Simulation summary

With HSE06, we obtain for wurtzite AlN with Cr on 4.17% of the cation sites (stress-free, one quasi-random Al46Cr2N48 cell) (remark: not checked against measurements) an a of 3.116 Å and a lattice constant c of 4.961 Å.
Calculations on Si–O bond cleavage in Si(OSiH3)2(OH)-OSiH3 (SiO2 cluster model) by two HF molecules in aqueous solution (with 3 extra water molecules treated explicitly, 1 mol L⁻¹ preassembled etchant, via an associative pathway) with ωB97M-V/C-PCM//B3LYP-D4 (remark: this method missed its lab check; in ωB97M-V/SMD it lies below a neighboring minimum, so is no barrier from that side) yield a ΔG(separated reactants → TS2) at 25 °C (H transfer) of 54.8 kJ mol⁻¹ and a ΔG(TS3, Si–O cleavage) vs. separated reactants at 25 °C of 48.6 kJ mol⁻¹.
With rev-vdW-DF2, we obtain for SiF3 adsorbed on Si-terminated NiSi2(111) a Bader net charge Q_ads of -0.28 e, a ΔΦ_ads at an area of 1.15 nm² per adsorbate of 0.47 eV and a highest adsorbate normal-mode frequency (harmonic approximation) of 899 cm^-1.
With HSE06 on r2SCAN geometries, we obtain for an In atom (bonded to 5 O and 1 H; to 6 O without the defect; 2.25 Å from the defect) at an O vacancy holding one H (charge +1; as H on metal; the missing O was bonded to 3 In and 1 Zn; nearest metals In at 2.0 Å, In at 2.2 Å, Zn at 2.3 Å, In at 2.4 Å and Zn at 3.2 Å) in amorphous In-Ga-Zn oxide (In:Ga:Zn = 4:1:1) (remark: such values missed their lab check, which had only other elements; a learned potential made the glass; the sign means little, as η is near 1) a QCC C_Q for In-115 of -265 MHz.
Calculations on hafnium-site nickel (Ni_Hf) in monoclinic HfO2 (space group P21/c) (charge +1, spin 1/2, about C1 symmetry, nucleus: Hf with 7 O at 2.03 to 2.40 Å, 2.4 Å from the atom with the most spin) with HSE06 (remark: a lower, rearranged state exists; the ground state is unsure) yield a N↑ − N↓ in the atom's Voronoi cell of -0.008 electrons, a site-projected net spin of p character (PAW sphere) of -0.001 electrons and a d-projected spin magnetization within the atom's PAW sphere of -0.007 electrons.
Calculations on an O atom (neighbours Zn at 1.94 Å (which has 4 O), Ga at 1.99 Å (5 O), In at 2.19 Å (6 O), In at 2.37 Å (6 O); 1.52 Å from the defect) at an O vacancy (charge +2; the missing O was bonded to 3 In and 1 Zn; nearest metals Zn at 2.1 Å, In at 2.2 Å, In at 2.3 Å, In at 2.3 Å and Ga at 3.4 Å) in amorphous In-Ga-Zn-O (In:Ga:Zn = 10:1:1) (1 eV broadening applied, energy calibrant: measured ZnO peak) with r2SCAN with half a core hole (remark: not checked against measurements; a learned potential made the glass) yield an O K-edge XAS peak cross-section (1st of 2 peaks) of 1.46 Mb and a σ_abs at O K-edge peak 2 of 2 of 0.81 Mb.
With rev-vdW-DF2, we obtain for Ta(CH3)NCl2 adsorbed on (10-11)-oriented ε-TaN terminated by nitrogen atoms (remark: this method missed its lab check) a ΔE_f (vs. Ta(s), CH4(g), HCl(g), NH3(g), H2(g)) of -5.19 eV.
With r²SCAN, we obtain for an unsupported 0.92-nm-thick nanosheet with (111) faces, made of CoSi2 (space group Fm-3m) (slab of 9 atomic layers cleaved to leave Si 0.77 Å above the underlying Co plane on each face) a separation of atomic planes 1 and 2 from the top after relaxation of 0.655 Å, a separation of atomic planes 2 and 3 from the top after relaxation of 0.795 Å and a separation of atomic planes 3 and 4 from the top after relaxation of 1.500 Å.
Calculations on titanium-site platinum (Pt_Ti) in rock-salt TiC with PBEsol (remark: not checked against measurements) yield a trace of the relaxation volume tensor of 1.1 Å3, a dE_f/dε for biaxial strain in the (001) plane, tension positive of -29 meV/% and a strain derivative of the defect formation energy under uniaxial tension along [100] of -12 meV/%.
Calculations on the gas-phase dissociation GeH3(vinyl) → GeH2(vinyl) + H with PBE0-D3(BJ)//ωB97X-D3(BJ) (remark: not checked against measurements) yield a D_0 of 3.37 eV.
With r2SCAN ΔSCF on r2SCAN+rVV10 geometries, we obtain for a Zr atom (bonded to 4 Cl, and to F and O of the surface) of intact adsorbed ZrCl4 on amorphous Al2O3 with a surface fluorine density of 7.2 nm⁻² (coverage = 0.90/nm2) (remark: its lab check passed, but had no case like this; one small patch, and a learned potential made the glass; the surface is metastable, as it has a lower form; its calibration, in a metal, may not carry over; a bond of the surface opens; less sure for a transition metal in a compound) a Zr 3d5/2 core-electron binding energy (CEBE) from the adsorbate-free substrate's vacuum level on a scale anchored to one measured line of 188.83 eV.
Calculations on Cl on C's site in 3C-SiC (space group F-43m) (3C polytype, charge +2, spin 1/2, about Td symmetry, nucleus: Cl with 4 Si at 2.30 to 2.31 Å, part of the defect, 2.3 Å from the atom with the most spin) with r2SCAN on HSE06 geometries (remark: the cell is far too small for this state) yield a ³⁵Cl quadrupole coupling constant of 0.00 MHz and a N↑ − N↓ in the atom's Voronoi cell of 0.011 electrons.
Calculations on single Cs atom on defective monolayer h-BN (free-standing, single N vacancy) (adatom site after deposition from below) with r2SCAN+rVV10 (remark: this method missed its lab check) yield a vertical displacement from the sheet midplane, upward positive of -2.89 Å.
With r²SCAN, we obtain for the V_Si–H complex in TiSi (space group Pnma) (H coordination: 3 Ti, incl. E_f(V_Si) vs. elemental Si, H source: H2 gas) (remark: not checked against measurements) an energy of solution ΔE_sol (ZPE not included) of 1.89 eV and a heat of solution with zero-point correction of 1.94 eV.
With transition-state theory with Eckart tunneling on ωB97M-V//ωB97X-D3(BJ), we obtain for the exchange reaction SiH2Cl2(g) + Al(C2H5)3(g) → SiHCl2CH2CH3(g) + AlH(C2H5)2(g) (remark: not checked against measurements) a log₁₀ of the rate coefficient in cm³ molecule⁻¹ s⁻¹ at 100 °C in the high-pressure limit of -24.6, a log₁₀ of the rate coefficient in cm³ molecule⁻¹ s⁻¹ at 200 °C in the high-pressure limit of -22.8, a log₁₀ of the rate coefficient in cm³ molecule⁻¹ s⁻¹ at 300 °C in the high-pressure limit of -21.5 and a log₁₀ of the rate coefficient in cm³ molecule⁻¹ s⁻¹ at 400 °C in the high-pressure limit of -20.6.
With transition-state theory on ωB97M-V//PBE0-D3(BJ), we obtain for the gas-phase reaction Cu(NEtMe) → Cu(NHMe) + C2H4 (remark: not checked against measurements; the program warned about an electronic state) a base-10 logarithm of the high-pressure limiting rate constant (in s⁻¹) at 200 °C of -13.0, a base-10 logarithm of the high-pressure limiting rate constant (in s⁻¹) at 300 °C of -8.4 and a base-10 logarithm of the high-pressure limiting rate constant (in s⁻¹) at 400 °C of -5.2.
Calculations on carbon at an interstitial site (C_i) in beta-Si3N4 (charge +4, atom: N with 1 C at 1.33 Å and 2 Si at 1.77 Å, 1.3 Å from the defect) with r2SCAN ΔSCF (remark: such values missed their lab check) yield a N 1s initial-state CLS vs. the equivalent site in defect-free bulk of 4.42 eV.
Calculations on V_O in a-In-Ga-Zn-O (In:Ga:Zn = 2:1:2) (E_F − E_CBM = 0, Δμ = 0 with respect to ½O2) with HISS (remark: a learned potential made the glass; not checked against measurements) yield a sample-to-sample standard deviation of the lowest-energy-site formation energy, charge state +2 of 0.08 eV and a sample-to-sample standard deviation of the lowest-energy-site formation energy, charge state 0 of 0.25 eV.
With r2SCAN+rVV10 with HSE06 band edges, we obtain for tungsten-site gold (Au_W) in 2H-WSe2 (space group P63/mmc) (chemical potentials referenced to the elemental phases) (remark: not checked against measurements) a formation energy ΔE_f with the Fermi level at the center of the bandgap of 5.43 eV and a ground-state defect charge for E_F − E_V = E_g/2 of 0.00 e.
With r2SCAN + spin-orbit coupling + Boltzmann transport, we obtain for L12 PdCu3 (remark: the same calculation in r2SCAN missed its lab check) a phonon contribution to the electrical resistivity at 295 K of 2.80 μΩ-cm, a phonon contribution to the electrical resistivity at 373 K of 3.57 μΩ-cm and a phonon contribution to the electrical resistivity at 673 K of 6.29 μΩ-cm.
With r²SCAN, we obtain for an In atom (neighbours O at 2.13, 2.19, 2.23, 2.26 and 2.32 Å; H at 1.87 Å; nearest metal In at 3.29 Å; 1.87 Å from the defect) at interstitial H (charge -1; as H on metal; nearest metals In at 1.9 Å, In at 1.9 Å, In at 2.8 Å, Zn at 3.0 Å and Zn at 3.2 Å) in amorphous In-Ga-Zn-O (In:Ga:Zn = 5:1:6) (remark: such values missed their lab check, which had only other elements; a learned potential made the glass; usually not the lowest form at this charge; the sign means little, as η is near 1) a QCC C_Q for In-115 of 165 MHz and an EFG tensor asymmetry of 0.89.
With optB88-vdW//rev-vdW-DF2, we obtain for the elementary step CH3C(O)O* + O* → CH2C(O)O* + OH* on Co(0001) (remark: not checked against measurements) a reaction energy with each species adsorbed separately of 0.92 eV.
Calculations on the vapor-phase conversion of RhCl(CO)2 into RhH2Cl(CO)2 via H2 oxidative addition with transition-state theory with Eckart tunneling on PBE0-D3(BJ)//ωB97X-D3(BJ) (remark: the same calculation in ωB97M-V missed its lab check on rates; overstated, as the saddle lies below the reactants; may be far slower at low pressure) yield a log₁₀ of the rate coefficient in cm³ molecule⁻¹ s⁻¹ at 100 °C in the high-pressure limit of -9.2, a log₁₀ of the rate coefficient in cm³ molecule⁻¹ s⁻¹ at 200 °C in the high-pressure limit of -9.8, a log₁₀ of the rate coefficient in cm³ molecule⁻¹ s⁻¹ at 300 °C in the high-pressure limit of -10.2 and a log₁₀ of the rate coefficient in cm³ molecule⁻¹ s⁻¹ at 400 °C in the high-pressure limit of -10.4.
With r²SCAN, we obtain for an O atom (neighbours Zn at 2.06 Å (which has 4 O), In at 2.09 Å (5 O), In at 2.12 Å (3 O), In at 2.17 Å (5 O); 2.53 Å from the defect) at an O vacancy holding one H (charge -1; as H on metal; the missing O was bonded to 1 In, 1 Ga and 1 Zn; nearest metals Ga at 1.8 Å, Zn at 1.9 Å, In at 2.6 Å, Ga at 2.8 Å and Ga at 3.4 Å) in amorphous InGaZnO4 of low density (5.53 g/cm³) (remark: not checked against measurements; a learned potential made the glass; metals trap two of the electrons, and in HSE06 such forms are almost never as stable as charge +1; without the cell's charged background, about 0.2 eV higher per unit of positive charge; with the core hole its sign may differ) an initial-state ΔBE(O 1s) vs. the O mean in the defect-free film of 0.62 eV and an initial-state chemical shift of the O 1s XPS binding energy from the same atom's defect-free value of 0.58 eV.